| Compound | Space group | Case | Method | Remark | CBM depth below vacuum [eV] |
|---|---|---|---|---|---|
| In$_{4}$AlP$_{2}$As$_{3}$ | Cm | (010) surface plane, film thickness 4.2 Å | HISS | - | 3.4 |
| ScNbO$_{4}$ | C2/c | (010) surface plane, film thickness 10.5 Å | HSE06 | doubtful: the cells may differ in a second way, such as a distortion that only some of them made, so their differences needn't come from the stated change | 2.6 |